monoclinic HfO2(010) between Mo(110) electrodes with 5.6 more O per nm², O atom (bonded to 2 Hf at 2.02 to 2.06 Å and 1 Mg at 2.06 Å; bonded to the added Mg; 4.5 Å into the monoclinic HfO2(010) from the electrode's outer plane) at Mg on Hf's site (3.2 Å into the monoclinic HfO2(010) from the electrode's outer plane) in a stack / r²SCAN ΔSCF (remark: atoms' shifts narrowly missed their lab check; one small model of the interface) / O 1s binding energy shift with respect to the same atom without the defect -0.53 eV
HF$_{2}$⁻-induced Si–N bond scission at the SiF$_{2}$-NH unit of the silicon nitride model ring SiF$_{2}$NH(SiH$_{2}$NH)$_{3}$ in water, 3 additional explicit H₂O, etchant at 1 mol L⁻¹, associative reaction path / r²SCAN-D4/SMD//B3LYP-D4 (remark: this method missed its lab check; ωB97M-V's Si-N barriers are far below those from measured etch rates) / ΔG‡ at 25 °C (maximum rise in G from the reactants or any prior minimum) 29.0 kJ/mol / decadic logarithm of the Eyring–Polanyi rate per bond in s⁻¹ at 25 °C with etchant at 1 mol dm⁻³ 7.7
amorphous In-Zn-O with In:Zn = 1:5, Zn atom (bonded to 4 O; 3.53 Å from the defect) at interstitial H (charge -1; as H on metal; nearest metals In at 1.8 Å, Zn at 2.7 Å, In at 2.8 Å, Zn at 2.9 Å and Zn at 2.9 Å) / HSE06 on r²SCAN geometries (remark: such values missed their lab check; a learned potential made the glass; usually not the lowest form at this charge; includes a lasting rearrangement of the glass) / zinc-67 quadrupolar coupling C_Q 11.0 MHz
the reaction CH2OH* → HCHO* + H* on Rh(100) / rev-vdW-DF2 (remark: this method missed its lab check) / activation barrier relative to the adsorbed reactant 0.58 eV
Ti(CH$_{3}$C(CH$_{3}$)O) on the Si/Ti-terminated Ti$_{5}$Si$_{3}$(0001) surface / rev-vdW-DF2 / d_Ti–O of the adsorbed species 2.08 Å / d_C–O of the adsorbed species 1.44 Å
gallium antimonide [No. 216], Ga recoil, T = 0 K, N = 144 atoms, CN = 4 (Sb), PKA direction [0.27 -0.77 1], 48° off the PKA→Sb bond vector, impact parameter b = 1.1 Å to Ga 4.2 Å ahead / r²SCAN molecular dynamics / maximum excursion d$_{max}$ of the primary knock-on atom (PKA) following a recoil of 6.91 eV 3.77 Å / maximum excursion d$_{max}$ of the primary knock-on atom (PKA) following a recoil of 7.57 eV 5.47 Å / maximum excursion d$_{max}$ of the primary knock-on atom (PKA) following a recoil of 8.29 eV 5.52 Å
ordered Ga$_{0.125}$Al$_{0.875}$N [No. 8], Ce incorporated on the Ga sublattice (Ce$_{Ga}$), ordered alloy, chemical potentials referenced to the elemental phases / HSE06 (remark: a hybrid suits this metal reservoir poorly; not checked against measurements) / formation energy with the Fermi level at midgap 0.39 eV / most stable charge state with the Fermi level at midgap 0.00 e / defect formation energy ΔH$_{D}$,q (q = +1, E$_{F}$ = E$_{V}$) -2.13 eV / defect formation energy ΔH$_{D}$,q (q = 0, E$_{F}$ = E$_{V}$) 0.39 eV
first transition state (TS1) along the pathway by which HCl breaks the Zn–Te bond of Zn(OH)(H$_{2}$O)$_{2}$-TeH (a cluster representing ZnTe) in water, 3 further explicit waters, etchant at 1 mol/L, its parts already together, a path on which the metal first binds the new group; at this point: Zn-Cl forms / ωB97M-V/SMD//B3LYP-D4 / Zn-Te Wiberg bond order (bond to the leaving group) 0.46 / q$_{IAO}$(central Zn) 1.41 e / leaving Te atom charge (IAO) -0.65 e / Zn-Cl WBO (bond being formed) 0.05
amorphous SiO$_{2}$ surface with 4.1 OH groups per nm², band of the Si-O stretch of OH bonded to Si (one mode per cell) at the reacting site after the step O-H* + (O)2Hf(NEtMe)2* → (O)3Hf(NEtMe)* + HNEtMe (earlier: Hf(NEtMe)4 binds at O-H and loses NEtMe as HNEtMe, then the grafted group loses NEtMe as HNEtMe to another O-H), 1.5 nm² per periodic cell / PBEsol (remark: such values missed their lab check in r2SCAN+rVV10; one small patch, and a learned potential made the glass; the product may have lower forms) / vibrational frequency in the harmonic approximation 1016 1/cm
amorphous In-Ga-Zn oxide (In:Ga:Zn = 2:1:3), random atom, defect-free / r²SCAN ΔSCF (remark: not checked against measurements; a learned potential made the glass) / In 3d BE shift vs. the defect-free film's In mean (average of 14 sites) -0.05 eV / In 3d binding energy minus its mean over In atoms in the defect-free film, lowest of 14 sites -0.70 eV / XPS binding-energy shift of In 3d from the indium average in the defect-free film (highest value among 14 sites) 0.31 eV / 1-sigma scatter of the indium 3d core-electron binding energy shift (ΔCEBE) across 14 sites 0.29 eV / mean In 3d core-level binding-energy shift over the 4 sites bonded to 5 O (relative to the In mean in the defect-free film) 0.08 eV / mean In 3d core-level binding-energy shift over the 9 sites bonded to 6 O (relative to the In mean in the defect-free film) -0.09 eV
purple plague [No. 225], Na diffusion via vacancies, substitutional on the Al site, paired with V_Al / RPBE on r²SCAN geometries (remark: not checked against measurements; activation energies built on it missed their lab check) / 3D migration barrier 0.90 eV / highest saddle-point energy for solute jumps, relative to the most stable solute–vacancy pair 0.08 eV
uncovered (111) face of copper, Cl atom (bonded to Al, and to Cu of the surface; one of 2 alike) of intact adsorbed AlMeCl2, surface coverage 1.14 nm⁻² / r²SCAN on r²SCAN+rVV10 geometries / Bader charge on Cl in the ground state -0.74 e / net Bader charge of the core-ionized chlorine atom, core-hole charge included -0.09 e / Bader electrons gained by the adsorbate upon core-hole creation (overestimates the charge transfer) 0.55